Q: What does r²SCAN+U give for orthorhombic CoCO3 [No. 62]?
A: The bulk over shear modulus is 2.47, the longitudinal sound speed is 6.91 km/s, the transverse sound speed is 3.54 km/s, the mean sound speed is 3.97 km/s, the Debye temperature is 555 K and the minimum lattice thermal conductivity is 1.7 W/(m K).

Q: What does DFT-r2SCAN give for cubic Ba12CaAg6 [No. 204]?
A: The field gradient's asymmetry (Ag) is 0.01.

Task: estimate the DFT-r2SCAN result for tetragonal CaY2Mg3 [No. 123].
Answer: width of hyperbolic range 0.00 eV and mean interband ε2 from 800 to 2500 nm 27

Q: What does DFT-r2SCAN give for monoclinic La8Ga2Sb [No. 12]?
A: The electrons per atom (filled shells, Ga 4p) is 2.0, the band centre from the Fermi level (filled shells, Ga 4p) is -1.39 eV, the electrons per atom (filled shells, Sb 5s) is 1.5, the band centre from the Fermi level (filled shells, Sb 5s) is -9.42 eV, the electrons per atom (filled shells, Sb 5p) is 3.6 and the band centre from the Fermi level (filled shells, Sb 5p) is -2.83 eV.

Q: What does r²SCAN+U shifted to the HSE06 gap give for monoclinic MnSe3O9 [No. 9]?
A: The refractive index at 589 nm (at 9° from a) is 1.82, the refractive index at 589 nm (at 31° from c) is 1.88 and the refractive index at 589 nm (at 16° from b) is 1.88.

Task: estimate the DFT-r2SCAN result for orthorhombic GdCoB4 [No. 55].
Answer: formation energy -0.55 eV per atom

Q: What does DFT-r2SCAN give for Fe2P3S [Pm]?
A: The mean Bader basin volume (Fe) is 9.5 Å³, the mean Bader basin volume (P) is 14.6 Å³ and the mean Bader basin volume (S) is 15.4 Å³.

Q: What does DFT-r2SCAN give for Ca4Ag2AuZn [R-3m]?
A: The volume is 24.4 Å³ per atom.

Task: estimate the DFT-r2SCAN result for orthorhombic Zr3CTe [No. 63].
Answer: absorption of a small sphere in water (400 to 700 nm) 18 μm²/μm³ and absorption of a small sphere in water (700 to 1350 nm) 5.4 μm²/μm³

Q: What does DFT-r2SCAN give for monoclinic Na3MoN3 [No. 9]?
A: The electron density of states mass is 1.0 m_e, the effective density of conduction states at 300 K is 2.5e+19 per cm³, the distance to the next conduction band is 0.91 eV, the hole mass is 5.2 m_e, the hole density of states mass is 4.6 m_e and the effective density of valence states at 300 K is 2.5e+20 per cm³.

Task: estimate the DFT-r2SCAN result for AgMgPO4 [I-4].
Answer: field gradient Vzz (P) -0.22 ×10²¹ V/m², field gradient's asymmetry (P) 0.00, field gradient Vzz (O) 8.29 ×10²¹ V/m², field gradient's asymmetry (O) 0.43, quadrupole coupling size (O) 5.13 MHz and highest NQR line (O) 1.49 MHz

Task: estimate the DFT-r2SCAN result for tetragonal KSi [No. 142].
Answer: formation energy -0.13 eV per atom

Q: What does DFT-r2SCAN give for tetragonal La3Mg2Zn [No. 123]?
A: The shear modulus is 20.1 GPa, the Young's modulus is 51.2 GPa, the Poisson ratio is 0.28, the density is 4.94 g/cm³, the hydrostatic bulk modulus is 38.2 GPa and the universal anisotropy index is 3.0.

Q: What does DFT-r2SCAN give for tetragonal Ni9Ga2Al [No. 123]?
A: The reflectance (450 nm) is 61 %, the reflectance (550 nm) is 67 %, the reflectance (633 nm) is 68 % and the reflectance (650 nm) is 69 %.

Q: What does r²SCAN+rVV10 give for triclinic CaICl2 [No. 2]?
A: The mean Bader basin volume (Ca) is 13.2 Å³, the mean Bader basin volume (I) is 49.0 Å³ and the mean Bader basin volume (Cl) is 34.6 Å³.

Task: estimate the DFT-r2SCAN result for tetragonal Ba2AuZn [No. 123].
Answer: calculated band gap 0.00 eV

Q: What does DFT-r2SCAN give for hexagonal Ca3Rh4Al12 [No. 194]?
A: The formation energy is -0.77 eV per atom.

Q: What does DFT-r2SCAN give for tetragonal La2Pt4AuGe3 [No. 115]?
A: The plasma frequency is 4.26 eV, the rms Fermi velocity is 5.57 ×10⁵ m/s, the resistivity times mean free path is 15.8 ×10⁻¹⁶ Ω m², the lowest plasma frequency is 2.75 eV, the highest plasma frequency is 4.85 eV and the resistivity times mean free path along best axis is 12.1 ×10⁻¹⁶ Ω m².

Q: What does DFT-r2SCAN give for Ba2HgCrO6 [P-1]?
A: The energy above hull is 17 meV/atom, the cohesive energy is 4.75 eV/atom, the density is 5.64 g/cm³ and the formation energy with spin-orbit coupling is -2.249 eV/atom.

Q: What does r²SCAN+U give for orthorhombic ZnNiMnO(PO4)2 [No. 62]?
A: The electron density of states mass is 2.6 m_e, the effective density of conduction states at 300 K is 1e+20 per cm³, the distance to the next conduction band of its spin is 0.00 eV, the distance to the conduction bottom of the other spin is 1.19 eV, the hole mass is 7.9 m_e and the hole density of states mass is 6.0 m_e.

Q: What does DFT-r2SCAN give for La2Cu4Al3Sn [P-4m2]?
A: The electrons per atom (filled shells, La 5d) is 2.3, the band centre from the Fermi level (filled shells, La 5d) is -2.11 eV, the electrons per atom (filled shells, La 4f) is 0.1, the band centre from the Fermi level (filled shells, La 4f) is -1.73 eV, the electrons per atom (filled shells, Cu 3d) is 9.7 and the band centre from the Fermi level (filled shells, Cu 3d) is -3.32 eV.

Task: estimate the DFT-r2SCAN result for monoclinic SrAl2Ge2O8 [No. 15].
Answer: mean Bader basin volume (Sr) 18.3 Å³, mean Bader basin volume (Al) 3.6 Å³, mean Bader basin volume (Ge) 8.0 Å³ and mean Bader basin volume (O) 18.3 Å³

Q: What does DFT-r2SCAN give for the 99Ru Mössbauer spectrum of tetragonal Ta3Mn2Ru [No. 123]?
A: The isomer shift against Ru metal (Ru) is 0.01 mm/s and the quadrupole coupling (Ru) is 0.02 mm/s.

Q: What does DFT-r2SCAN give for Sr10O(PO4)6 [P3]?
A: The density is 4.06 g/cm³.